Simulation summary

Task: estimate the r2SCAN result for MgSn3Sr3 in C2/m (remark: metallic, and in good metals electrons carry most of the heat).
Answer: K/G 1.39, longitudinal wave velocity 3.93 km/s, S-wave velocity VS 2.38 km/s, Debye-averaged speed of sound 2.63 km/s, T_Debye 245 K and minimum lattice thermal conductivity κ_min 0.47 W/m·K

Task: estimate the r2SCAN+rVV10 result for C6H6Cl2FeN2S2 in C2/c.
Answer: K/G 2.77, longitudinal wave velocity 3.67 km/s, S-wave velocity VS 1.81 km/s, Debye-averaged speed of sound 2.04 km/s, T_Debye 263 K and minimum lattice thermal conductivity κ_min 0.76 W/m·K

Task: estimate the r2SCAN result for Ti2NbGa in Cmcm (remark: metallic, and in good metals electrons carry most of the heat).
Answer: K/G 2.16, longitudinal wave velocity 5.85 km/s, S-wave velocity VS 3.13 km/s, Debye-averaged speed of sound 3.50 km/s, T_Debye 410 K and minimum lattice thermal conductivity κ_min 1.0 W/m·K

Q: What does r2SCAN give for GdMg in P4/mmm (remark: metallic, and in good metals electrons carry most of the heat)?
A: The K/G is 1.67, the longitudinal wave velocity is 3.72 km/s, the S-wave velocity VS is 2.15 km/s, the Debye-averaged speed of sound is 2.39 km/s, the T_Debye is 233 K and the minimum lattice thermal conductivity κ_min is 0.48 W/m·K.
When GdMg (CsCl type, Pm-3m) is measured, the Debye temperature is 101 K (298 K, diffraction, X-ray Debye-Waller factors).

Q: What does r2SCAN+rVV10 give for MoSe10Ta4 in Cm?
A: The K/G is 1.58, the longitudinal wave velocity is 3.31 km/s, the S-wave velocity VS is 1.94 km/s, the Debye-averaged speed of sound is 2.15 km/s, the T_Debye is 228 K and the minimum lattice thermal conductivity κ_min is 0.51 W/m·K.

Q: What does r2SCAN+rVV10 give for BaBi2Te4 in Cmcm?
A: The K/G is 2.59, the longitudinal wave velocity is 3.00 km/s, the S-wave velocity VS is 1.52 km/s, the Debye-averaged speed of sound is 1.70 km/s, the T_Debye is 152 K and the minimum lattice thermal conductivity κ_min is 0.30 W/m·K.

Q: What does r2SCAN give for YZrPt2 in Amm2 (remark: metallic, and in good metals electrons carry most of the heat)?
A: The K/G is 3.92, the longitudinal wave velocity is 4.03 km/s, the S-wave velocity VS is 1.76 km/s, the Debye-averaged speed of sound is 1.98 km/s, the T_Debye is 216 K and the minimum lattice thermal conductivity κ_min is 0.56 W/m·K.

Task: estimate the r2SCAN result for Al16Fe3Zr4 in P4/mmm (remark: metallic, and in good metals electrons carry most of the heat).
Answer: K/G 1.45, longitudinal wave velocity 6.98 km/s, S-wave velocity VS 4.19 km/s, Debye-averaged speed of sound 4.63 km/s, T_Debye 545 K and minimum lattice thermal conductivity κ_min 1.3 W/m·K

Task: estimate the r2SCAN+rVV10 result for Cu2MgAlTe4 in I-42m (remark: metallic, and in good metals electrons carry most of the heat).
Answer: K/G 4.15, longitudinal wave velocity 3.69 km/s, S-wave velocity VS 1.58 km/s, Debye-averaged speed of sound 1.78 km/s, T_Debye 175 K and minimum lattice thermal conductivity κ_min 0.41 W/m·K

Q: What does r2SCAN give for ZnSnF6 (zinc hexafluorostannate) in R-3?
A: The K/G is 0.94, the longitudinal wave velocity is 3.67 km/s, the S-wave velocity VS is 2.43 km/s, the Debye-averaged speed of sound is 2.66 km/s, the T_Debye is 335 K and the minimum lattice thermal conductivity κ_min is 0.85 W/m·K.

Task: estimate the r2SCAN result for InTaO4 (indium orthotantalate) in C2/m.
Answer: K/G 3.60, longitudinal wave velocity 5.87 km/s, S-wave velocity VS 2.65 km/s, Debye-averaged speed of sound 2.98 km/s, T_Debye 366 K and minimum lattice thermal conductivity κ_min 1.1 W/m·K

Q: What does r2SCAN give for SmPd2As2 in I4/mmm (remark: metallic, and in good metals electrons carry most of the heat)?
A: The K/G is 3.42, the longitudinal wave velocity is 4.23 km/s, the S-wave velocity VS is 1.94 km/s, the Debye-averaged speed of sound is 2.19 km/s, the T_Debye is 245 K and the minimum lattice thermal conductivity κ_min is 0.64 W/m·K.